Compound; System; Method; Remark; Mean bond length of F bound to 3 cations (inside the film) [Å]; Mean Bader charge of F bound to 3 cations (inside the film) [e]
a free-standing (101) film of 8 cation layers cut from polar orthorhombic (Pca21) Hf0.5Zr0.5O2; polar axis c, Hf and Zr in alternate planes, with 2 × (F⁻ added on the positive face and O replaced by F on the negative face) per 37 Å² cell; r2SCAN+rVV10; "not checked against measurements; it may have no barrier to the lower form; only metastable"; 2.27; -0.81
free-standing (101) slab of polar orthorhombic (Pca21) ZrO₂ with 8 cation layers; polar axis c, with 3 × (O replaced by 2 F) on each face per 37 Å² cell; r2SCAN+rVV10; "not checked against measurements; it may have no barrier to the lower form; only metastable"; 2.25; -0.80
a free-standing (-111) film of 8 cation layers cut from monoclinic (P21/c) HfO2; with 4 × (O replaced by 2 F) on each face per 44 Å² cell; r2SCAN+rVV10; not checked against measurements; 2.29; -0.79